First-principles data

Crystal & Symmetry & Case & Functional & Remark & Result & experiment \\
\hline
Rh3Co4 & R-3m & (11-20) surface, 3.9 Å film & DFT-LDA & - & net magnetic moment μ 1.35 Bohr magnetons per atom & - \\
La2NiGa6 & Fm-3m & (111) surface, 20.4 Å film & hybrid DFT (HSE06) & doubtful: it includes the strain energy of another functional's geometry & E$_{surf}$ 1.19 J/m2 & - \\
Co$_{3}$NiSiGe & Pmn2$_{1}$ & (100) surface plane, slab thickness = 7.4 Å & SOGGA & - & DOS within ~0.2 eV of E$_{F}$ 1.033 states/eV per atom; electron spin polarization in an energy window around E$_{F}$ -45.02 %; largest local spin magnetic moment μ$_{spin}$ 1.206 μ_B & - \\
WPO$_{5}$ & C2/c & S$_{P}$ center, site fraction 1/4 & OFR2 & doubtful: it includes the strain energy of another functional's geometry & ΔE$_{sub}$ 4.89 eV & - \\
fcc Fe & Fm-3m & Au substituting for Fe, 1 in 27 & hybrid DFT (HSE06) & doubtful: it includes the strain energy of another functional's geometry & ΔE$_{sub}$ 0.22 eV & - \\
AgZnPS$_{4}$ & I$\bar{4}$ & Si$_{P}$ center, site fraction 1/5 & hybrid DFT (HSE06) & doubtful: it includes the strain energy of another functional's geometry & ΔE$_{sub}$ 0.13 eV & - \\
Ba2LaNbO6 & I4/m & - & DD-RSH-CAM & - & calculated largest energy gap near the Fermi level 5.784 eV; calculated ε(lowest unoccupied) − ε(highest occupied) 5.784 eV & - \\
Ru$_{3}$CoNi$_{2}$Al$_{6}$ & Amm2 & neutral V$_{Al}$ center (next to 6 Al, 2 Co, 4 Ni and 2 Ru), pure-element reservoirs, 24-atom supercell & MS0 & doubtful: it includes the strain energy of another functional's geometry & defect formation enthalpy ΔH$_{f}$ 4.14 eV & - \\
FeTeO$_{3}$F & P2$_{1}$/c & (001) surface plane, slab thickness = 12.3 Å & HSE12s & not the ground state & net magnetic moment μ 0.83 Bohr magnetons per atom & - \\
TiV$_{2}$Sn & P4$_{2}$/mmc & neutral Vac$_{Ti}$ center, pure-element reservoirs, 32-atom supercell & DFT (r2SCAN) & - & defect formation enthalpy ΔH$_{f}$ 1.31 eV & - \\
FeTa$_{2}$O$_{6}$ (iron(II) tantalate) & C2/m & - & DFT (r2SCAN) & - & E$_{form}$ -2.68 eV atom⁻¹ & - \\
Ir$_{2}$Pt & I4/mmm & (100) surface plane, slab thickness = 5.5 Å & DFT (PBEsol) & - & calculated band gap 0.00 eV & - \\
CsKAg$_{2}$F$_{6}$ & I422 & - & DFT-LDA & - & DOS within ~0.4 eV of E$_{F}$ 0.264 states/eV per atom & - \\
Mg$_{14}$ZnSi & P$\bar{6}$m2 & neutral V$_{Mg}$ center (next to 10 Mg, 1 Si and 1 Zn), pure-element reservoirs, 32-atom supercell & AM05 & doubtful: it includes the strain energy of another functional's geometry & defect formation enthalpy ΔH$_{f}$ 0.80 eV & - \\
Sc$_{4}$SiTe$_{3}$ & I4/mmm & - & DFT (r2SCAN) & - & DOS within ~0.4 eV of E$_{F}$ 0.459 states/eV per atom & - \\
In$_{6}$GaBi$_{2}$ & - & film with its surfaces parallel to the (001) planes, ≈8-Å-thick layer with the outermost In substituted by Hg, indices in the ordered crystal's lattice basis & N12-SX & doubtful & DOS within ~0.2 eV of E$_{F}$ 0.313 states/eV per atom & - \\
ZrSnS4 & P21 & - & DFT (PBEsol) & - & calculated largest energy gap near the Fermi level 0.750 eV; calculated ε(lowest unoccupied) − ε(highest occupied) 0.750 eV & - \\
MoZn$_{3}$ & Pm$\bar{3}$m & (111) surface plane, slab thickness = 4.4 Å & DFT (r2SCAN) & - & mean nearest-neighbor separation 2.536 Å; film thickness (nucleus to nucleus) 2.700 Å; shortest interatomic distance 2.526 Å & - \\
ScVO3 & Pnma & (001) surface, 5.0 Å film & DFT (r2SCAN) & - & mean nearest-neighbor separation 1.941 Å; film thickness (nucleus to nucleus) 3.970 Å; shortest interatomic distance 1.849 Å & - \\
Si5CGe4 & Cm & (010) surface, 3.7 Å film & N12-SX & - & calculated minimum direct band gap 1.576 eV & - \\
Sr3Ag8Sn & Cm & neutral Ar interstitial, 36-atom cell & BEEF-vdW & - & DOS within ~0.4 eV of E$_{F}$ 0.416 states/eV per atom & - \\
FrNa$_{2}$Cu$_{3}$P$_{2}$ & R$\bar{3}$m & - & DFT (r2SCAN) & - & cell length a 5.209 Å; length of lattice vector c 24.15 Å & - \\
HfZrSn$_{2}$Se$_{8}$ & - & ultrathin sheet & DFT (r2SCAN) & - & E$_{form}$ -0.92 eV atom⁻¹ & - \\
MgCr$_{3}$Fe$_{2}$O$_{8}$ & R3m & neutral V$_{Fe}$ center (6-fold site), pure-element reservoirs, 28-atom supercell & DFT-LDA & doubtful: it includes the strain energy of another functional's geometry & defect formation enthalpy ΔH$_{f}$ 0.83 eV & - \\
BaZn & Pm-3m & (110) surface, 11.3 Å film & vdW-DF-cx & - & DOS within ~0.2 eV of E$_{F}$ 0.770 states/eV per atom & - \\
MnNi3 & R-3m & - & hybrid DFT (HSE06) & - & DOS within ~0.4 eV of E$_{F}$ 0.320 states/eV per atom; electron spin polarization in an energy window around E$_{F}$ -38.45 %; largest local spin magnetic moment μ$_{spin}$ 3.881 μ_B & MnNi3 (Pm-3m): ordered moment = 3.18 μB (for Mn, ordered alloy, average Mn moment) \\
Ga$_{3}$NPAs & Imm2 & (010) surface plane, slab thickness = 5.5 Å & hybrid DFT (HSE06) & - & calculated band gap 0.64 eV & - \\
HfMoO$_{4}$ & I4$_{1}$/amd & Cr$_{Mo}$ center, site fraction 1/4 & hybrid DFT (HSE06) & doubtful & calculated largest energy gap near the Fermi level 1.468 eV & - \\
BaMnP2S8 & P-3 & (10-10) surface, 10.0 Å film & HSEsol & - & calculated band gap 1.37 eV & - \\
Ta$_{4}$TiC$_{5}$ & Immm & - & MACE-MPA-0 (machine-learned potential) & - & lowest zone-center optical phonon frequency (negative if imaginary) 96.87 cm⁻¹ & - \\
La$_{6}$PtSe$_{5}$ & C2/m & neutral V$_{Se}$ center (site 3 of 3), 36-atom supercell & DFT (r2SCAN) & - & average nearest-neighbor outward relaxation at the defect site 0.018 Å; largest displacement of a host atom 0.068 Å & - \\
Sr$_{3}$CaPd$_{4}$P$_{4}$ & Pmm2 & - & HISS & doubtful: the cell and its end members may not have kept one structure & energy relative to the composition-weighted average of CaPdP and SrPdP in their Pmc21 forms 19.7 meV atom⁻¹ & - \\